Computed values

Au3Sb2 (space group Ibam); PBEsol; mean atomic volume 22.0 Å^3/atom